Crystal	Space group	Case	Theory	Remark	Result	expt.
hexagonal GaN	-	substitutional Os on the Ga site, net spin 0 μB at charge +1 and 1 μB at charge 0	DD-r2SCAN	-	(+/0) charge transition level above the VBM 3.05 eV; (+/0) charge transition level below the CBM 0.64 eV	-
2H-MoS2	-	substitutional La on the Mo site	DD-RSH-CAM	not converged with the cell's size; less sure for a partly filled d or f shell; a charge may not be stable; this method missed its lab check	(2−/3−) charge transition level above the VBM 1.38 eV; (2−/3−) charge transition level below the CBM 0.08 eV	-
4H-SiC	-	substitutional Cu on the Si site, on the hexagonal site of Si, net spin 2 μB at charge -1 and 1 μB at charge -2	r²SCAN	this method missed its lab check	(−/2−) charge transition level above the VBM 1.64 eV; (−/2−) charge transition level below the CBM 0.97 eV	-
hexagonal La2O3	P-3m1	substitutional Br on the O site, on the 1a site with 6 La + 6 O neighbours at a mean 2.94 Å	HSE	r2SCAN misplaces the host's 4f levels; a less sure level; may be too shallow; the host's gap may be too narrow; this method missed its lab check	(+/0) charge transition level above the VBM 4.82 eV; (+/0) charge transition level below the CBM 0.45 eV	-
monoclinic HfO2	P21/c	F on O's site next to a vacancy of O, on the O site with 4 Hf neighbours at a mean 2.20 Å and the O site with 3 Hf neighbours at a mean 2.08 Å, net spin 0 μB at charge +1 and 1 μB at charge 0	DD-r2SCAN	-	(+/0) charge transition level above the VBM 5.47 eV; (+/0) charge transition level below the CBM 1.11 eV	-
C	Fd-3m	Mg on C's site, in its lowest form at each charge	HSE	-	(0/−) charge transition level above the VBM 2.11 eV; pressure dependence of the (0/-1) level above E_V, d(E_T − E_V)/dP 1 meV/GPa; shift per unit pressure of the (0/-1) trap depth measured from the conduction band edge, E_C − E_T 4 meV/GPa	-
wurtzite CdSe	P6_3mc	substitutional H on the Se site	DD-RSH-CAM + a hydrogenic model with r2SCAN's band mass	spin-orbit coupling matters here, and is left out; this method missed its lab check	(+/0) charge transition level above the VBM 2.08 eV; (+/0) charge transition level below the CBM 0.02 eV	-
interstitial H inside the layer in free-standing monolayer 2H-WS2	-	-	r2SCAN+rVV10	depends on the cell's size; the same atoms are lower as another defect; such values missed their lab check	(0/−) charge transition level above the VBM 2.22 eV; (0/−) charge transition level below the CBM -0.25 eV; (0/-1) charge transition level relative to the vacuum level -3.73 eV	-
monoclinic ZrO2	-	substitutional Rh on the Zr site, net spin 0 μB at charge -1 and 1 μB at charge -2	DD-r2SCAN	one charge is never the lowest (negative U)	(−/2−) charge transition level above the VBM 4.31 eV; (−/2−) charge transition level below the CBM 1.70 eV	-
single N-for-O substitution in an amorphous oxide with cation composition In:Ga:Zn = 1:2:1	-	at an O site originally bonded to Ga at 1.88 Å, Zn at 2.03 Å, Zn at 2.12 Å, In at 2.32 Å	r²SCAN	a learned potential made the glass; not checked against measurements, and a related check on crystals missed; one site in one model	(+/−) charge transition level above the VBM 0.35 eV	-
low quartz (SiO2)	-	Ir interstitial, net spin 1 μB at charge +2 and 2 μB at charge +1, in a metastable form at charge +1	HSE	-	(2+/+) charge transition level above the VBM 2.62 eV; (2+/+) charge transition level below the CBM 5.20 eV	-
diamond cubic Si	-	Al interstitial, in its lowest form at each charge	HSE	-	(2+/+) charge transition level above the VBM 0.19 eV; pressure dependence of the (+2/+1) level above E_V, d(E_T − E_V)/dP 1 meV/GPa; shift per unit pressure of the (+2/+1) trap depth measured from the conduction band edge, E_C − E_T -19 meV/GPa	Si (Fd-3m): defect level above the valence band 0.17 eV (for Al, interstitial Al, tetrahedral site, double donor (+/++), approximate, DLTS and EPR)
two adjacent Se vacancies across the layer in suspended single-layer 1T-PtSe2	-	-	rev-vdW-DF2	an unsure charge correction; such values missed their lab check	(2+/+) charge transition level above the VBM -0.65 eV; (2+/+) charge transition level below the CBM 1.95 eV; (+2/+1) charge transition level relative to the vacuum level -6.51 eV	-
tetragonal BaTiO3	P4mm	As interstitial	HSE	the perfect host is probably unstable at 0 K; a lower state may be missing; a charge may not be stable; the host's gap is unsure; this method missed its lab check	(4+/3+) charge transition level above the VBM 1.21 eV; (4+/3+) charge transition level below the CBM 2.15 eV	-
wurtzite AlN	P63mc	Zr on Al's site, net spin 1 μB at charge 0 and 2 μB at charge -1	DD-r2SCAN	-	(0/−) charge transition level above the VBM 5.79 eV; (0/−) charge transition level below the CBM 0.86 eV	-
c-BN	-	substitutional P on the B site	r2SCAN with HSE06 band edges	an unsure finite-size correction; the host's gap may be too narrow	(2+/+) charge transition level above the VBM 4.31 eV; (2+/+) charge transition level below the CBM 1.48 eV	-
beta-Si3N4	-	substitutional Li on the Si site	HSE	the carriers may be the host's own; a charge may not be stable; the host's gap may be too narrow	(3+/0) charge transition level above the VBM 0.40 eV; (3+/0) charge transition level below the CBM 5.36 eV	-
HfZrO4	Cmmm	Ta interstitial	DD-RSH-CAM	a lower state may be missing; spin-orbit coupling matters here, and is left out; less sure for a partly filled d or f shell; an unsure finite-size correction; a charge may not be stable; this method missed its lab check	(5+/4+) charge transition level above the VBM 4.05 eV; (5+/4+) charge transition level below the CBM 2.40 eV	-
Cr_Mo point defect in suspended monolayer 2H-MoSe2	-	-	r2SCAN+rVV10	such values missed their lab check	(0/−) charge transition level above the VBM 1.39 eV; (0/−) charge transition level below the CBM 0.18 eV; (0/-1) charge transition level relative to the vacuum level -4.19 eV; (−/2−) charge transition level above the VBM 2.26 eV; (−/2−) charge transition level below the CBM -0.69 eV; (-1/-2) charge transition level relative to the vacuum level -3.32 eV	-
O on Se's site beside a vacancy of Se in the same plane in free-standing monolayer 2H-WSe2	-	-	r2SCAN+rVV10+SOC	such values missed their lab check	(0/−) charge transition level above the VBM 1.24 eV; (0/−) charge transition level below the CBM 0.17 eV; (0/-1) charge transition level relative to the vacuum level -3.85 eV	-
P substitutional at the S site of freestanding single-layer 1T-PtS2	-	-	r2SCAN+rVV10+SOC	such values missed their lab check	(+/0) charge transition level above the VBM -0.03 eV; (+/0) charge transition level below the CBM 2.04 eV; (+1/0) charge transition level relative to the vacuum level -6.63 eV; (0/−) charge transition level above the VBM 1.17 eV; (0/−) charge transition level below the CBM 0.84 eV; (0/-1) charge transition level relative to the vacuum level -5.42 eV	-
zinc-blende GeSi	-	substitutional Ni on the Si site	DD-RSH-CAM	less sure for a partly filled d or f shell; a charge may not be stable; this method missed its lab check	(−/2−) charge transition level above the VBM 0.84 eV; (−/2−) charge transition level below the CBM 0.17 eV	-
beta-Ga2O3	-	substitutional As on the Ga site, on the 4i site with 6 O neighbours at a mean 2.00 Å	r2SCAN with HSE06 band edges	the host's gap may be too narrow	(2+/0) charge transition level above the VBM 2.87 eV; (2+/0) charge transition level below the CBM 1.33 eV	-
interstitial Zn in amorphous AlN	-	mean over cells' lowest sites	r²SCAN	not checked against measurements; a learned potential made the glass	(2+/0) charge transition level above the VBM 1.30 eV	-
1T-HfS2	P-3m1	substitutional H on the S site	HSE	a less sure level; may be too deep; this method missed its lab check	(+/0) charge transition level above the VBM 1.72 eV; (+/0) charge transition level below the CBM 0.11 eV	-
Dy2O3	Ia-3	interstitial Cu	HSE	a lower state may be missing; the carriers may be the host's own; less sure for a partly filled d or f shell; a charge may not be stable; the host's gap may be too narrow; this method missed its lab check	(3+/2+) charge transition level above the VBM 0.19 eV; (3+/2+) charge transition level below the CBM 5.28 eV	-
bixbyite In2O3	-	substitutional Re on the In site, in its lowest form at each charge	HSE	its two charges lie on unlike sites or axes; not checked against measurements	(2+/+) charge transition level above the VBM 2.00 eV; pressure dependence of the (+2/+1) level above E_V, d(E_T − E_V)/dP -7 meV/GPa; shift per unit pressure of the (+2/+1) trap depth measured from the conduction band edge, E_C − E_T 44 meV/GPa	-
Cu2O	Pn-3m	substitutional Pt on the Cu site	G0W0@r2SCAN + r2SCAN relaxation energies	spin-orbit coupling matters here, and is left out; less sure for a partly filled d or f shell; not converged with the cell's size; not checked against measurements	(0/−) charge transition level above the VBM 1.02 eV	-
P substitutional at the S site of freestanding single-layer 1T-SnS2	-	-	dielectric-dependent range-separated hybrid r2SCAN	one charge is never the lowest in HSE06 (negative U); such values missed their lab check	(+/0) charge transition level above the VBM 1.69 eV; (+/0) charge transition level below the CBM 1.89 eV; (+1/0) charge transition level relative to the vacuum level -6.33 eV; (0/−) charge transition level above the VBM 1.89 eV; (0/−) charge transition level below the CBM 1.69 eV; (0/-1) charge transition level relative to the vacuum level -6.13 eV	-
an adatom of Ni on free-standing monolayer 1T-ZrS2	-	-	r2SCAN+rVV10+SOC	such values missed their lab check	(2+/+) charge transition level above the VBM -0.10 eV; (2+/+) charge transition level below the CBM 1.59 eV; (+2/+1) charge transition level relative to the vacuum level -6.85 eV; (+/0) charge transition level above the VBM 0.45 eV; (+/0) charge transition level below the CBM 1.05 eV; (+1/0) charge transition level relative to the vacuum level -6.31 eV	-
anatase TiO2	I4_1/amd	Si interstitial	HSE06 + a hydrogenic model with r2SCAN's band mass	a lower state may be missing; the host's gap is unsure; this method missed its lab check	(+/0) charge transition level above the VBM 3.68 eV; (+/0) charge transition level below the CBM 0.00 eV	-
an adatom of Ni on free-standing monolayer GaS	-	-	r2SCAN+rVV10	such values missed their lab check	(2+/+) charge transition level above the VBM -0.84 eV; (2+/+) charge transition level below the CBM 3.65 eV; (+2/+1) charge transition level relative to the vacuum level -7.34 eV; (+/0) charge transition level above the VBM 0.29 eV; (+/0) charge transition level below the CBM 2.51 eV; (+1/0) charge transition level relative to the vacuum level -6.20 eV	-